DFT results

formula & symmetry & functional & remark & κ$_{e}$ (Wiedemann–Franz, 300 K) [W m⁻¹ K⁻¹] & K/μ & compressional wave velocity [km/s] & S-wave velocity V$_{S}$ [km/s] & mean sound velocity v$_{m}$ [km/s] & T$_{Debye}$ [K] & minimum lattice thermal conductivity κ$_{min}$ [W m⁻¹ K⁻¹] \\
\hline
TiZn$_{3}$Ga$_{3}$ & R$\bar{3}$m & r2SCAN meta-GGA & metallic, and in good metals electrons carry most of the heat & 45 & 1.70 & 5.00 & 2.87 & 3.19 & 373 & 0.92 \\
LaGa$_{4}$ & I4/mmm & r2SCAN meta-GGA & metallic, and in good metals electrons carry most of the heat & 29 & 3.41 & 3.87 & 1.78 & 2.00 & 218 & 0.55 \\